DFT results

Compound & Symmetry & Case & Theory & Remark & Result \\
\hline
cobalt monosilicide (CoSi) & P213, #198 & bound P–vacancy pair, with the vacancy on the Co site,, P with 6 Co and 4 Si neighbors, one Si leaving its site to form the antisite Si_Co, incl. vacancy formation, μ_P from PH3 consumed and H2 released, μ_Co from pure Co & r2SCAN meta-GGA & not checked against measurements & energy of solution ΔE_sol (ZPE not included) 3.80 eV; ZPE-corrected solution energy 3.62 eV \\
rhenium (Re) & P63/mmc, #194 & freestanding 1.19 nm (10-10) film, 10-atomic-layer slab, Re termination on both sides, each cut 0.80 Å above the adjacent layer, 300 K, current ∥ [1-210] & r2SCAN meta-GGA & not checked against measurements & conductance per unit width in the ballistic limit (Fermi energy shifted by -0.2 eV) 18.7 G₀/nm; conductance per unit width in the ballistic limit (Fermi energy shifted by -0.1 eV) 18.6 G₀/nm; conductance per unit width in the ballistic limit (Fermi energy shifted by +0.1 eV) 16.5 G₀/nm; conductance per unit width in the ballistic limit (Fermi energy shifted by +0.2 eV) 17.0 G₀/nm \\
Mn at the Σ11 (113)[1-10] symmetric tilt grain boundary in bcc Mo & - & substituting for Mo, 1.01 solute atoms per nm² & DFT-LDA & the functionals differ on the solute's moment & local magnetic moment on the Mn solute 0.00 μB \\
carbon (C) & Fd-3m, #227 & substitutional vanadium impurity, charge 0, spin 1/2, about D2d symmetry, nucleus: C with 4 C at 1.53 to 1.55 Å, 3.92 Å from the atom with the most spin, mean of 4 alike & r2SCAN on HSE06 geometries & - & local spin population from Voronoi analysis -0.001 electrons \\